Computed values

1. Co$_{3}$Cu$_{3}$S$_{8}$ (R-3m): OFR2 N(E) within ~0.4 eV of E$_{F}$ 0.543 states/eV per atom
2. ZrSnPtS$_{6}$ (P3m1), Sb dopant on a S site (SbS) (site 2 of 6), 1 in 24: r2SCAN+D3(BJ)-ATM (remark: doubtful) total spin moment m$_{s}$ of the cell 0.375 μ_B, maximum site-projected spin moment 0.137 μ_B
3. Ba3EuTi4O10 (I4/mmm): r2SCAN net magnetic moment μ 0.41 Bohr magnetons per atom
4. ZrPdSi (Pnma), neutral Zr vacancy (VZr), 24-atom cell, from the pure elements: PBEsol formation energy 4.43 eV
5. Pt8CuAg (P4/m): EAM (force field) bulk modulus B 271 GPa
6. HfPt$_{4}$S$_{2}$Se$_{8}$, free-standing 2D crystal: r2SCAN cell length a 3.687 Å, unit-cell parameter b 15.73 Å, thickness between the outermost atoms 3.227 Å
7. Co7NiCu4 (P3m1): EAM (force field) elastic stiffness constant C$_{44}$ 52.20 GPa, ν$_{H}$ 0.321
8. rhombohedral BaBiO$_{3}$ (R-3), Cu dopant on a Bi site (CuBi) (site 2 of 2), 1 in 6: r2SCAN+rVV10 (remark: doubtful: the moment doesn't fit the electron count, so bands are partly filled on this k-mesh) total spin moment m$_{s}$ of the cell 0.729 μ_B, maximum site-projected spin moment 0.602 μ_B
9. (100)-oriented Ir$_{3}$Co surface (Imm2), 6.7 Å film: r2SCAN (remark: doubtful: it includes the strain energy of another functional's geometry) surface energy 3.04 J m-2
10. (110)-oriented RuAsSe surface (P2$_{1}$/c), 8.2 Å film: revTPSS valence band maximum below the vacuum level 4.97 eV
11. La$_{2}$PdCu$_{3}$ (Fmmm), neutral Pd vacancy (VPd), 36-atom cell, from the pure elements: PET-OMat-S (machine-learned potential) formation energy 1.82 eV
12. Au$_{3}$Cu$_{5}$Sn$_{8}$ (P-3m1), neutral antisite Au on the Sn sublattice (AuSn) (site 4 of 4), 48-atom cell: r2SCAN N(E) within ~0.4 eV of E$_{F}$ 0.327 states/eV per atom